Calculations on Ba3BiSnO4 (Aem2) with r2SCAN yield a magnetic moment per atom of 0.00 Bohr magnetons per atom.
With PBEsol, we obtain for BaCoN (Cmcm) a B_0 of 53 GPa.
Calculations on CoIr2Te4 (Fd-3m) with r2SCAN (remark: the magnetic order is undecided) yield a magnetic moment per atom of 0.00 Bohr magnetons per atom.
With r2SCAN, we obtain for BaMg3O4 (P6_3/mmc) a D_calc of 4.86 g/cm³, a decomposition energy (negative if stable) of 252 meV atom⁻¹ and an atomisation energy per atom of 4.98 eV/atom.
With r²SCAN+rVV10, we obtain for CoBTe3 (C2/m) a D_calc of 6.83 g/cm³, a decomposition energy (negative if stable) of 76 meV atom⁻¹, an atomisation energy per atom of 3.81 eV/atom and a DOS at the Fermi level of 0.39 per eV per atom.
Calculations on the Cr2GeN (010) surface (Cmcm) with r2SCAN yield an E_vac − E_F of 4.17 eV.
With r²SCAN+rVV10, we obtain for CrFe3As3 (C2/m) a largest local moment of 2.92 μ_B, a net magnetization of 0.00 T, a magnitude of the spin polarization at the Fermi level of 0.00 % and a magnetic energy difference ΔE = E_other − E_FM (lowest-energy other order) of -89 meV per magnetic atom.
Calculations on Ir2NbGa (I4/mmm) with r2SCAN yield a D_calc of 15.12 g/cm³, a decomposition energy (negative if stable) of 21 meV atom⁻¹, an atomisation energy per atom of 6.50 eV/atom and a DOS at the Fermi level of 0.23 per eV per atom.
Calculations on AlTaWO7 (P2_1/c) with r²SCAN+rVV10 yield a V/N of 10.7 A^3/atom.
With r²SCAN+rVV10, we obtain for Sb3Te7 (R-3m) an enthalpy of formation of -0.05 eV/atom.
With r²SCAN+rVV10, we obtain for Bi2SbTe5 (C2/m) an enthalpy of formation of -0.19 eV/atom.
Calculations on Co7Al (Im-3m) (compare: mixture) with PBEsol yield a band gap calculated with the PBEsol functional of 0.00 eV.
With r2SCAN, we obtain for BaWF8 (P4nc) a D_calc of 5.53 g/cm³, a decomposition energy (negative if stable) of 9 meV atom⁻¹ and an atomisation energy per atom of 4.97 eV/atom.
Calculations on FeScAlCrTe6 (P-1) with r²SCAN+rVV10 yield an enthalpy of formation of -0.60 eV/atom.
Calculations on Ni3Cu3Te (P3) with r2SCAN yield a V/N of 14.4 A^3/atom.
With r2SCAN, we obtain for Mn4Zn3Ga2 (I4/mmm) a calculated energy gap of 0.00 eV.